Calculated properties

| Crystal | Case | Theory | Remark | Electronic reaction energy [eV] | Reaction free energy with each gas at 1 bar (200 °C) [eV] | Reaction free energy with each gas at 1 bar (300 °C) [eV] | Reaction free energy with each gas at 1 bar (400 °C) [eV] |
|---|---|---|---|---|---|---|---|
| reaction Ru(dmbd)(CO)3(g) + 15/2 O2(g) → Ru(s) + 9 CO2(g) + 5 H2(g) | dmbd: 2,3-dimethylbutadiene | rev-vdW-DF2 | this method missed its lab check, putting depositions too far uphill | -29.73 | -33.22 | -33.80 | -34.39 |
| reaction Mo((CH3)3CN)2(N(CH3)2)2(g) + 6 AlH3(N(CH3)3)(g) → Mo(s) + 6 AlH2(N(CH3)2)(g) + 4 N(CH3)3(g) + 3 C2H6(g) | - | rev-vdW-DF2 | this method missed its lab check, putting depositions too far uphill | 0.72 | -3.82 | -4.74 | -5.66 |